{"formula": "ordered Cd₀.₅Hg₀.₅S₀.₅Se₀.₅", "sg": "P3m1", "case": "(112̄0) facet, 6.3 Å slab", "xc": "revPBE", "computed band gap [eV]": 1.67}
{"formula": "fluorite-type SrCl2", "sg": "Fm-3m", "xc": "PBEsol", "computed band gap [eV]": 5.27, "experimental value": "band gap = 7.5 eV"}